r²SCAN run on Hf3Ba2O8 (space group C2/m, no. 12), substitutional S impurity at the O site (site 1 of 3), 1 in 16 finished: calculated largest gap near EF = 4.341 eV, calculated highest occupied to lowest unoccupied eigenvalue gap = 4.341 eV
HSE12s run on AlTa4Si (space group I422, no. 97), (100) slab, 9.3 Å film (remark: doubtful: it includes the strain energy of another functional's geometry) finished: surface energy σ = 3.26 J m⁻²
DFT-LDA run on SrMgZn2 (space group R-3m), (11-20) surface, 9.2 Å film finished: DOS near EF (about ±0.2 eV) = 0.596 states/eV per atom
r²SCAN run on CsCl-type ruthenium monosilicide (space group Pm-3m, no. 221) finished: DOS near EF (about ±0.4 eV) = 0.148 states/eV per atom